AgScTe2 (P-3m1) by HSE06+D3 => mean atomic volume 26.0 Å³/atom
Zn2NbTi (P4/mmm) by r²SCAN => mean atomic volume 15.5 Å³/atom
CrV2Nb3 (P2/m) by HSE => mean atomic volume 15.3 Å³/atom
SnAu4Sb (P4mm) by MACE-MPA-0 (machine-learned potential) => mean atomic volume 21.4 Å³/atom
Fe8In (I4/mmm) by r²SCAN => mean atomic volume 12.8 Å³/atom
CaHOF (R3m), -0.8% biaxial strain in the (0001) plane by r²SCAN => mean atomic volume 13.5 Å³/atom
K2RbFrOBr2 (I4mm) by rMS-RPBEl => mean atomic volume 40.2 Å³/atom
IrCoSi4 (R-3m) by r²SCAN => mean atomic volume 13.8 Å³/atom